First-principles data

cross-layer F_SV_S complex in suspended monolayer 2H-WS2
functional: r2SCAN+rVV10
favoured charge state q for E_F in the middle of the gap: 0.00 e